Simulation summary

LiYZnAs2 in P3m1 by DD-RSH-CAM with spin-orbit coupling → computed band gap 0.78 eV
Li2Mg3Ge2Te6 in R-3m by DFT-HSE06 → computed band gap 1.56 eV
orthorhombic AtBr in Pnma by HSE06+D3 → computed band gap 2.00 eV
tetragonal Mg₂GaAsN₄ in I4̄ by DFT-r2SCAN → computed band gap 3.15 eV